compound; symmetry; system; functional; metastable ε(-2/-3) − Ev [eV]
monoclinic HfO2; P21/c, No. 14; complex of Y at the Hf position and Sr at the Hf position; r2SCAN; 0.51